rhombohedral germanium telluride, magnesium at the germanium position (MgGe) by DD-RSH-CAM -> nearest-neighbour Mg–Te distance, charge state 0 2.88 angstrom, off-center displacement of Mg (charge state 0) 0.10 angstrom
tellurantimony (antimony telluride), magnesium at the antimony position (MgSb) by HSE06 -> nearest-neighbour Mg–Te distance, charge state -1 2.94 angstrom, off-center displacement of Mg (charge state -1) 0.09 angstrom